ThSe2S [Pm]
functional: mBJ
orientationally averaged effective hole mass (harmonic average): 1.694 m_e

ferroelectric LiNbO3 [R3c]
functional: DFT-r2SCAN
bulk modulus K: 117 GPa
observed: bulk modulus 117.38 GPa (trigonal, single crystal, 298 K, Hill average of single-crystal constants, adiabatic, ultrasonic pulse)

VTaC2 [R-3m], Nb atom occupying a Ta lattice site (Nb_{Ta}), on 1 of 7 sublattice sites
functional: DFT-PBE
DOS within ~0.4 eV of E_F: 0.442 states/eV per atom

B2NP, thin (11-20)-oriented layer, ~7 Å thick, indexed on the ordered crystal's axes, outermost P replaced by Sb
functional: HSE06@PBE
EA: 3.57 eV